Calculated properties

We ran r2SCAN meta-GGA on an O atom (bonded to 1 Ga and 2 Zn at 1.83 to 1.94 Å) in amorphous InGaZnO4 with a low mass density of 5.53 g cm⁻³ (quenched, defect-free, sample ID 6) (remark: such values missed their lab check; a learned potential made the glass) and found that its ¹⁷O quadrupole coupling C_Q (eQV_zz/h) is 4.52 MHz and its asymmetry parameter of the nuclear quadrupole interaction is 0.42.